Calculated properties

At the r²SCAN+rVV10 level, CuTe(001) (Pmmn) with a Ni₂Ge(001) (Pnma) overlayer shows a work of separation W_sep of 1.46 J/m², a shortest nearest-neighbor distance across the interface of 2.46 Å and a contact potential V_c of 0.101 eV. At the r²SCAN+rVV10 level, Ti5Si2Sb2 [Cmce] shows an energy released on reaction with solid magnesium of 0.45 eV per Mg atom and a first-step mass gain due to Mg uptake of 4.5 %. According to r²SCAN+rVV10, Mo₂N(001) (I4₁/amd) with a CuAl₂(211) (I4/mcm) overlayer, lattice match 2 has a work of separation W_sep of 2.77 J/m², a shortest nearest-neighbor distance across the interface of 2.00 Å and a contact potential V_c of 0.516 eV. According to r²SCAN+rVV10, BaTiO₃(100) (P4mm) with an AcBr₃(101̄1) (P6₃/m) overlayer has a work of separation W_sep of 0.800 J/m², a shortest nearest-neighbor distance across the interface of 2.55 Å and an interfacial dipole energy of 0.897 eV. At the r²SCAN+rVV10 with HSE06 band edges level, a HfO₂(010) (Pbca)/Ga₂O₃(011̄2) (R3̄c) stack shows a VBO (HfO₂ relative to Ga₂O₃) of 0.487 eV and a CBO (HfO₂ relative to Ga₂O₃) of 1.86 eV. When the interface of HfO2 with Ga2O3 is measured, the valence band offset is 0.5 eV (HfO2's edge is the higher, single crystal, HfO2 by ALD, XPS Kraut method) and the conduction band offset is 1.3 eV (HfO2's edge is the higher, single crystal, HfO2 by ALD, XPS Kraut method). According to r²SCAN+rVV10, MgB₄(001) (Pnma) with a TmMg(111) (Pm3̄m) overlayer (remark: this method failed a lab check: work of separation) has a work of separation W_sep of 2.84 J/m². According to r²SCAN+rVV10, Pmc21 AlInN2(100) [wurtzite (11-20)] on P63mc InN(10-10) has a work of separation W_sep of 1.78 J/m², a shortest nearest-neighbor distance across the interface of 1.91 Å and an interfacial dipole energy of 0.0571 eV. At the r²SCAN+rVV10 level, LaPt₂(111) (Fd3̄m) with a Li(110) (Im3̄m) overlayer, lattice match 4 shows a shortest nearest-neighbor distance across the interface of 2.53 Å and a contact potential V_c of -0.515 eV. At the r²SCAN+rVV10 level, Cr₃C₂(001) (Pnma) with a Pt(100) (Fm3̄m) overlayer shows a work of separation W_sep of 5.83 J/m², a shortest nearest-neighbor distance across the interface of 2.24 Å and a contact potential V_c of 1.05 eV. According to r²SCAN+rVV10 with HSE06 band edges, P63/mmc WS2(0001) on R3m MoS2(0001) has a VBO (WS₂ relative to MoS₂) of 0.233 eV and a CBO (WS₂ relative to MoS₂) of 0.326 eV. According to r²SCAN+rVV10, SiGe(110) (F4̄3m) with an YScO₃(100) (Pnma) overlayer has a work of separation W_sep of 1.86 J/m², a shortest nearest-neighbor distance across the interface of 1.73 Å and an interfacial dipole energy of -1.74 eV. According to r²SCAN+rVV10, MgTe₂O₅(010) (Pbcn) with a Ru(101̄0) (P6₃/mmc) overlayer (remark: this method failed a lab check: work of separation) has a work of separation W_sep of 1.52 J/m². At the r²SCAN+rVV10 with HSE06 band edges level, Fm-3m MgO(100) on R-3m Cs2O(0001) shows a VBO (MgO relative to Cs₂O) of -3.89 eV and a CBO (MgO relative to Cs₂O) of 0.535 eV. According to r²SCAN+rVV10, CuAlSe₂(101) (I4̄2d) with a BaNbO₃(110) (Pm3̄m) overlayer (remark: this method failed a lab check: work of separation) has a work of separation W_sep of 1.05 J/m². At the r²SCAN+rVV10 with HSE06 band edges level, a ZrGeO₄(001) (I4₁/a)/AgYTe₂(001) (P4̄2₁m) stack shows a VBO (ZrGeO₄ relative to AgYTe₂) of -3.98 eV and a CBO (ZrGeO₄ relative to AgYTe₂) of 0.400 eV. At the r²SCAN+rVV10 level, Pm-3n Nb3Ge(110) on I23 Bi12SiO20(110) (remark: this method failed a lab check: work of separation) shows a work of separation W_sep of 3.26 J/m².